First-principles data

Formula; Symmetry; Functional; Result
Ta3NbP4; Cm; r²SCAN; "mean distance from Ta to its 7 nearest neighbours 2.618 Å; mean distance from Nb to its 7 nearest neighbours 2.620 Å"
TaTi3Si4; Cmc21; r²SCAN; mean distance from Ta to its 7 nearest neighbours 2.628 Å
CoTa2Se6; C2/m; r2SCAN+rVV10; mean distance from Ta to its 7 nearest neighbours 2.627 Å